{"compound": "Al₈Cu", "space_group": "I4/mmm", "system": "+1% (001) biaxial strain", "method": "r2SCAN", "out-of-plane strain ε⊥ for the (001) orientation [%]": -0.517}
{"compound": "Ru₃V₅", "space_group": "P4/mmm", "system": "+1.5% (001) biaxial strain", "method": "r2SCAN", "out-of-plane strain ε⊥ for the (001) orientation [%]": -1.145}
{"compound": "PdN₂F₁₄", "space_group": "I4/m", "system": "+4.5% (001) biaxial strain", "method": "HSE06+D3", "out-of-plane strain ε⊥ for the (001) orientation [%]": -5.470}
{"compound": "Ir₈Fe", "space_group": "I4/mmm", "system": "+3% (001) biaxial strain", "method": "r2SCAN", "out-of-plane strain ε⊥ for the (001) orientation [%]": -2.496}
{"compound": "ZnAu₃Y₄", "space_group": "P4/mmm", "system": "-3% (001) biaxial strain", "method": "r2SCAN", "out-of-plane strain ε⊥ for the (001) orientation [%]": 3.407}
{"compound": "BaPtSi3", "space_group": "I4mm", "system": "-3% biaxial strain in the (001) plane", "method": "r2SCAN", "out-of-plane strain ε⊥ for the (001) orientation [%]": 2.270}
{"compound": "MnGaGe", "space_group": "P4/nmm", "system": "+2% biaxial strain in the (001) plane", "method": "PBEsol", "out-of-plane strain ε⊥ for the (001) orientation [%]": -1.173}
{"compound": "W₄Nb₅", "space_group": "I4/mmm", "system": "-0.5% (001) biaxial strain", "method": "r2SCAN", "out-of-plane strain ε⊥ for the (001) orientation [%]": 0.478}